Computed values

When Mo3GaC2 (space group P6_3/mmc) is calculated with DFT-r2SCAN, the average volume per atom is 12.4 Å³ per atom.
When CaHfN2 (space group P4/nmm) is calculated with DFT-PBEsol (remark: doubtful: two programs disagree under PBEsol), the lowest zone-center optical phonon frequency (negative if imaginary) is -33.34 cm^-1.
We ran LDA+U on niobium(IV) oxide (space group Fmm2) and found that its density of states N(E) averaged over approximately E_F ± 0.2 eV is 0.528 states/eV per atom and its mean magnitude of the group velocity on the Fermi surface is 2.714 10⁵ m/s.
We ran SevenNet-0+D3(BJ) (machine-learned potential) on Hf4SnS5Se5 (space group P3m1) and found that its average volume per atom is 22.8 Å³ per atom.